First-principles data

1. clean Co(0001), surface Co atom (bonded to 9 Co, and to S of the adsorbate; level with the adsorbate-free surface's top heavy atom) beside reacted MeSO3H (split into CH3O2S (on Co) and OH (on Co)), surface concentration Γ = 1.19 nm⁻²: RPBE ΔSCF on r2SCAN+rVV10 geometries (remark: its lab check passed, but had no case like this; its calibration, in a metal, may not carry over; other products may be lower; about the mean of a spin-split line) Co 2p3/2 XPS peak position on a Fermi-referenced binding-energy scale calibrated with one measured line 778.23 eV
2. bare CoSi2(111), ending in a Si-Co-Si trilayer, surface Co atom (bonded to 7 Si, and to Si of the adsorbate; 0.4 Å below the adsorbate-free surface's top heavy atom) beside intact adsorbed SiH2(NEt2)2, coverage 0.91 per nm²: r2SCAN ΔSCF on r2SCAN+rVV10 geometries (remark: its lab check passed, but had no case like this; partly dissociated, with a bond stretched by over 18%; its calibration, in a metal, may not carry over; at best metastable, as a reacted form is lower) Co 2p3/2 XPS peak position on a Fermi-referenced binding-energy scale calibrated with one measured line 778.64 eV